Simulation summary

formula & system & functional & remark & result \\
\hline
amorphous Ga-Zn oxide (Ga:Zn = 5:1) & Ga atom (neighbours O at 1.91, 1.95, 1.97, 1.97, 1.99 and 2.32 Å; nearest metal Ga at 2.80 Å; 2.36 Å from the defect) at interstitial H (charge +1; as a hydroxyl; nearest metals Ga at 2.3 Å, Ga at 2.4 Å, Ga at 2.7 Å, Ga at 2.9 Å and Ga at 3.1 Å) & LAK on r2SCAN geometries & such values missed their lab check; a learned potential made the glass & ⁷¹Ga C_Q 11.2 MHz; asymmetry parameter of the nuclear quadrupole interaction 0.04 \\
amorphous In-Ga mixed oxide with a molar In-to-Ga ratio of 1:5 & Ga atom (bonded to 5 O; 2.52 Å from the defect) at interstitial H (charge +1; as a hydroxyl; nearest metals Ga at 2.4 Å, Ga at 2.5 Å, Ga at 2.9 Å, In at 3.0 Å and Ga at 3.1 Å) & r2SCAN meta-GGA & such values missed their lab check; a learned potential made the glass; includes a lasting rearrangement of the glass & ⁷¹Ga C_Q 22.2 MHz; asymmetry parameter of the nuclear quadrupole interaction 0.30 \\
amorphous In-Ga mixed oxide with a molar In-to-Ga ratio of 1:2 & Ga atom (bonded to 4 O; 3.67 Å from the defect) at interstitial H (charge -1; as H on metal; nearest metals Ga at 1.5 Å, Ga at 2.8 Å, Ga at 3.0 Å, Ga at 3.3 Å and In at 3.4 Å) & HSE06 on r2SCAN geometries & such values missed their lab check; a learned potential made the glass; usually not the lowest form at this charge & ⁷¹Ga C_Q 8.1 MHz \\
amorphous Ga2O3 & Ga atom (bonded to 4 O; to 5 O without the defect; 2.19 Å from the defect) at an O vacancy holding two H (charge 0; as two H on metals; the missing O was bonded to 3 Ga; nearest metals Ga at 1.9 Å, Ga at 2.2 Å, Ga at 2.6 Å, Ga at 2.7 Å and Ga at 2.9 Å) & r2SCAN meta-GGA & such values missed their lab check; a learned potential made the glass & ⁷¹Ga C_Q 28.3 MHz; asymmetry parameter of the nuclear quadrupole interaction 0.13 \\